Relaxed structures from a DFT study of CaO (Fm-3m); in shear on (111) along [11-2]

They can include metastable forms, forms that only their symmetry keeps from distorting, and reference structures, such as a clean host or a free molecule. Many lattices were held, and may come from another functional.

The crystal (CaO), relaxed in r2SCAN with its shear strain held at 1.4% and its other strains free:
{"group": "C2/m", "cell": {"a": 5.844, "b": 3.387, "c": 3.411, "beta": 125.44}, "sites": [["Ca", "2a", 0, 0, 0], ["O", "2d", 0, 0.5, 0.5]]}

The crystal (CaO), relaxed in r2SCAN with its shear strain held at 3.5% and its other strains free:
{"group": "C2/m", "cell": {"a": 5.813, "b": 3.386, "c": 3.449, "beta": 125.77}, "sites": [["Ca", "2a", 0, 0, 0], ["O", "2d", 0, 0.5, 0.5]]}

The crystal (CaO), relaxed in r2SCAN with its shear strain held at 7% and its other strains free:
{"group": "C2/m", "cell": {"a": 5.778, "b": 3.383, "c": 3.516, "beta": 126.45}, "sites": [["Ca", "2a", 0, 0, 0], ["O", "2d", 0, 0.5, 0.5]]}

The crystal (CaO), relaxed in r2SCAN with its shear strain held at 10.5% and its other strains free:
{"group": "C2/m", "cell": {"a": 5.76, "b": 3.379, "c": 3.591, "beta": 127.26}, "sites": [["Ca", "2a", 0, 0, 0], ["O", "2d", 0, 0.5, 0.5]]}

The crystal (CaO), relaxed in r2SCAN with its shear strain held at 14% and its other strains free:
{"group": "C2/m", "cell": {"a": 5.758, "b": 3.376, "c": 3.671, "beta": 128.16}, "sites": [["Ca", "2a", 0, 0, 0], ["O", "2d", 0, 0.5, 0.5]]}

The crystal (CaO), relaxed in r2SCAN with its shear strain held at 17.5% and its other strains free:
{"group": "C2/m", "cell": {"a": 5.774, "b": 3.374, "c": 3.757, "beta": 129.18}, "sites": [["Ca", "2a", 0, 0, 0], ["O", "2d", 0, 0.5, 0.5]]}

The crystal (CaO), relaxed in r2SCAN with its shear strain held at 21% and its other strains free:
{"group": "C2/m", "cell": {"a": 5.802, "b": 3.374, "c": 3.846, "beta": 130.24}, "sites": [["Ca", "2a", 0, 0, 0], ["O", "2d", 0, 0.5, 0.5]]}

The crystal (CaO), relaxed in r2SCAN with its shear strain held at 24.5% and its other strains free:
{"group": "C2/m", "cell": {"a": 5.844, "b": 3.375, "c": 3.94, "beta": 131.31}, "sites": [["Ca", "2a", 0, 0, 0], ["O", "2d", 0, 0.5, 0.5]]}

The crystal (CaO), relaxed in r2SCAN with its shear strain held at 28% and its other strains free:
{"group": "C2/m", "cell": {"a": 5.893, "b": 3.38, "c": 4.037, "beta": 132.39}, "sites": [["Ca", "2a", 0, 0, 0], ["O", "2d", 0, 0.5, 0.5]]}

The crystal (CaO), relaxed in r2SCAN with its shear strain held at 31.5% and its other strains free:
{"group": "C2/m", "cell": {"a": 5.957, "b": 3.386, "c": 4.137, "beta": 133.48}, "sites": [["Ca", "2a", 0, 0, 0], ["O", "2d", 0, 0.5, 0.5]]}

The crystal (CaO), relaxed in r2SCAN with its shear strain held at 35% and its other strains free:
{"group": "C2/m", "cell": {"a": 6.022, "b": 3.397, "c": 4.237, "beta": 134.54}, "sites": [["Ca", "2a", 0, 0, 0], ["O", "2d", 0, 0.5, 0.5]]}

The crystal (CaO), relaxed in r2SCAN with its shear strain held at 38.5% and its other strains free:
{"group": "C2/m", "cell": {"a": 6.077, "b": 3.41, "c": 4.268, "beta": 134.4}, "sites": [["Ca", "2a", 0, 0, 0], ["O", "2c", 0, 0, 0.5]]}

The crystal (CaO), relaxed in r2SCAN with its shear strain held at 45.5% and its other strains free:
{"group": "C2/m", "cell": {"a": 6.157, "b": 3.444, "c": 4.231, "beta": 132.27}, "sites": [["Ca", "2a", 0, 0, 0], ["O", "2c", 0, 0, 0.5]]}

The crystal (CaO), relaxed in r2SCAN with its shear strain held at 49% and its other strains free:
{"group": "C2/m", "cell": {"a": 6.2, "b": 3.467, "c": 4.215, "beta": 131.22}, "sites": [["Ca", "2a", 0, 0, 0], ["O", "2c", 0, 0, 0.5]]}

The crystal (CaO), relaxed in r2SCAN with its shear strain held at 52.5% and its other strains free:
{"group": "C2/m", "cell": {"a": 6.245, "b": 3.492, "c": 4.202, "beta": 130.18}, "sites": [["Ca", "2a", 0, 0, 0], ["O", "2c", 0, 0, 0.5]]}

The crystal (CaO), relaxed in r2SCAN with its shear strain held at 42% and its other strains free:
{"group": "C2/m", "cell": {"a": 6.115, "b": 3.425, "c": 4.248, "beta": 133.33}, "sites": [["Ca", "2a", 0, 0, 0], ["O", "2c", 0, 0, 0.5]]}

The crystal (CaO), relaxed in PBEsol with its shear strain held at 1.4% and its other strains free:
{"group": "C2/m", "cell": {"a": 5.812, "b": 3.367, "c": 3.392, "beta": 125.45}, "sites": [["Ca", "2a", 0, 0, 0], ["O", "2d", 0, 0.5, 0.5]]}

The crystal (CaO), relaxed in PBEsol with its shear strain held at 3.5% and its other strains free:
{"group": "C2/m", "cell": {"a": 5.781, "b": 3.366, "c": 3.429, "beta": 125.76}, "sites": [["Ca", "2a", 0, 0, 0], ["O", "2d", 0, 0.5, 0.5]]}

The crystal (CaO), relaxed in PBEsol with its shear strain held at 7% and its other strains free:
{"group": "C2/m", "cell": {"a": 5.745, "b": 3.363, "c": 3.496, "beta": 126.44}, "sites": [["Ca", "2a", 0, 0, 0], ["O", "2d", 0, 0.5, 0.5]]}

The crystal (CaO), relaxed in PBEsol with its shear strain held at 10.5% and its other strains free:
{"group": "C2/m", "cell": {"a": 5.728, "b": 3.359, "c": 3.571, "beta": 127.25}, "sites": [["Ca", "2a", 0, 0, 0], ["O", "2d", 0, 0.5, 0.5]]}

The crystal (CaO), relaxed in PBEsol with its shear strain held at 14% and its other strains free:
{"group": "C2/m", "cell": {"a": 5.729, "b": 3.355, "c": 3.651, "beta": 128.19}, "sites": [["Ca", "2a", 0, 0, 0], ["O", "2d", 0, 0.5, 0.5]]}

The crystal (CaO), relaxed in PBEsol with its shear strain held at 17.5% and its other strains free:
{"group": "C2/m", "cell": {"a": 5.744, "b": 3.353, "c": 3.737, "beta": 129.18}, "sites": [["Ca", "2a", 0, 0, 0], ["O", "2d", 0, 0.5, 0.5]]}

The crystal (CaO), relaxed in PBEsol with its shear strain held at 21% and its other strains free:
{"group": "C2/m", "cell": {"a": 5.772, "b": 3.352, "c": 3.826, "beta": 130.23}, "sites": [["Ca", "2a", 0, 0, 0], ["O", "2d", 0, 0.5, 0.5]]}

The crystal (CaO), relaxed in PBEsol with its shear strain held at 24.5% and its other strains free:
{"group": "C2/m", "cell": {"a": 5.814, "b": 3.354, "c": 3.92, "beta": 131.29}, "sites": [["Ca", "2a", 0, 0, 0], ["O", "2d", 0, 0.5, 0.5]]}

The crystal (CaO), relaxed in PBEsol with its shear strain held at 28% and its other strains free:
{"group": "C2/m", "cell": {"a": 5.865, "b": 3.358, "c": 4.017, "beta": 132.39}, "sites": [["Ca", "2a", 0, 0, 0], ["O", "2d", 0, 0.5, 0.5]]}

The crystal (CaO), relaxed in PBEsol with its shear strain held at 31.5% and its other strains free:
{"group": "C2/m", "cell": {"a": 5.926, "b": 3.366, "c": 4.116, "beta": 133.46}, "sites": [["Ca", "2a", 0, 0, 0], ["O", "2d", 0, 0.5, 0.5]]}

The crystal (CaO), relaxed in PBEsol with its shear strain held at 35% and its other strains free:
{"group": "C2/m", "cell": {"a": 5.997, "b": 3.376, "c": 4.218, "beta": 134.54}, "sites": [["Ca", "2a", 0, 0, 0], ["O", "2d", 0, 0.5, 0.5]]}

The crystal (CaO), relaxed in PBEsol with its shear strain held at 38.5% and its other strains free:
{"group": "C2/m", "cell": {"a": 6.052, "b": 3.389, "c": 4.252, "beta": 134.41}, "sites": [["Ca", "2a", 0, 0, 0], ["O", "2c", 0, 0, 0.5]]}

The crystal (CaO), relaxed in PBEsol with its shear strain held at 45.5% and its other strains free:
{"group": "C2/m", "cell": {"a": 6.131, "b": 3.426, "c": 4.214, "beta": 132.29}, "sites": [["Ca", "2a", 0, 0, 0], ["O", "2c", 0, 0, 0.5]]}

The crystal (CaO), relaxed in PBEsol with its shear strain held at 49% and its other strains free:
{"group": "C2/m", "cell": {"a": 6.174, "b": 3.449, "c": 4.199, "beta": 131.25}, "sites": [["Ca", "2a", 0, 0, 0], ["O", "2c", 0, 0, 0.5]]}

The crystal (CaO), relaxed in PBEsol with its shear strain held at 42% and its other strains free:
{"group": "C2/m", "cell": {"a": 6.089, "b": 3.406, "c": 4.231, "beta": 133.35}, "sites": [["Ca", "2a", 0, 0, 0], ["O", "2c", 0, 0, 0.5]]}

The crystal (CaO), relaxed in RPBE with its shear strain held at 1.4% and its other strains free:
{"group": "C2/m", "cell": {"a": 5.959, "b": 3.457, "c": 3.478, "beta": 125.48}, "sites": [["Ca", "2a", 0, 0, 0], ["O", "2d", 0, 0.5, 0.5]]}

The crystal (CaO), relaxed in RPBE with its shear strain held at 3.5% and its other strains free:
{"group": "C2/m", "cell": {"a": 5.927, "b": 3.46, "c": 3.514, "beta": 125.85}, "sites": [["Ca", "2a", 0, 0, 0], ["O", "2d", 0, 0.5, 0.5]]}

The crystal (CaO), relaxed in RPBE with its shear strain held at 7% and its other strains free:
{"group": "C2/m", "cell": {"a": 5.888, "b": 3.466, "c": 3.581, "beta": 126.58}, "sites": [["Ca", "2a", 0, 0, 0], ["O", "2d", 0, 0.5, 0.5]]}

The crystal (CaO), relaxed in RPBE with its shear strain held at 10.5% and its other strains free:
{"group": "C2/m", "cell": {"a": 5.868, "b": 3.471, "c": 3.655, "beta": 127.42}, "sites": [["Ca", "2a", 0, 0, 0], ["O", "2d", 0, 0.5, 0.5]]}

The crystal (CaO), relaxed in RPBE with its shear strain held at 14% and its other strains free:
{"group": "C2/m", "cell": {"a": 5.866, "b": 3.477, "c": 3.735, "beta": 128.37}, "sites": [["Ca", "2a", 0, 0, 0], ["O", "2d", 0, 0.5, 0.5]]}

The crystal (CaO), relaxed in RPBE with its shear strain held at 17.5% and its other strains free:
{"group": "C2/m", "cell": {"a": 5.879, "b": 3.483, "c": 3.821, "beta": 129.35}, "sites": [["Ca", "2a", 0, 0, 0], ["O", "2d", 0, 0.5, 0.5]]}

The crystal (CaO), relaxed in RPBE with its shear strain held at 21% and its other strains free:
{"group": "C2/m", "cell": {"a": 5.906, "b": 3.492, "c": 3.911, "beta": 130.4}, "sites": [["Ca", "2a", 0, 0, 0], ["O", "2d", 0, 0.5, 0.5]]}

The crystal (CaO), relaxed in RPBE with its shear strain held at 24.5% and its other strains free:
{"group": "C2/m", "cell": {"a": 5.943, "b": 3.503, "c": 4.005, "beta": 131.44}, "sites": [["Ca", "2a", 0, 0, 0], ["O", "2d", 0, 0.5, 0.5]]}

The crystal (CaO), relaxed in RPBE with its shear strain held at 28% and its other strains free:
{"group": "C2/m", "cell": {"a": 5.995, "b": 3.516, "c": 4.104, "beta": 132.52}, "sites": [["Ca", "2a", 0, 0, 0], ["O", "2d", 0, 0.5, 0.5]]}

The crystal (CaO), relaxed in RPBE with its shear strain held at 31.5% and its other strains free:
{"group": "C2/m", "cell": {"a": 6.054, "b": 3.53, "c": 4.205, "beta": 133.55}, "sites": [["Ca", "2a", 0, 0, 0], ["O", "2d", 0, 0.5, 0.5]]}

The crystal (CaO), relaxed in RPBE with its shear strain held at 35% and its other strains free:
{"group": "C2/m", "cell": {"a": 6.123, "b": 3.549, "c": 4.309, "beta": 134.61}, "sites": [["Ca", "2a", 0, 0, 0], ["O", "2d", 0, 0.5, 0.5]]}

The crystal (CaO), relaxed in RPBE with its shear strain held at 38.5% and its other strains free:
{"group": "C2/m", "cell": {"a": 6.176, "b": 3.569, "c": 4.335, "beta": 134.37}, "sites": [["Ca", "2a", 0, 0, 0], ["O", "2c", 0, 0, 0.5]]}

The crystal (CaO), relaxed in RPBE with its shear strain held at 45.5% and its other strains free:
{"group": "C2/m", "cell": {"a": 6.264, "b": 3.62, "c": 4.295, "beta": 132.33}, "sites": [["Ca", "2a", 0, 0, 0], ["O", "2c", 0, 0, 0.5]]}

The crystal (CaO), relaxed in RPBE with its shear strain held at 49% and its other strains free:
{"group": "C2/m", "cell": {"a": 6.312, "b": 3.65, "c": 4.279, "beta": 131.33}, "sites": [["Ca", "2a", 0, 0, 0], ["O", "2c", 0, 0, 0.5]]}

The crystal (CaO), relaxed in RPBE with its shear strain held at 42% and its other strains free:
{"group": "C2/m", "cell": {"a": 6.217, "b": 3.593, "c": 4.313, "beta": 133.34}, "sites": [["Ca", "2a", 0, 0, 0], ["O", "2c", 0, 0, 0.5]]}
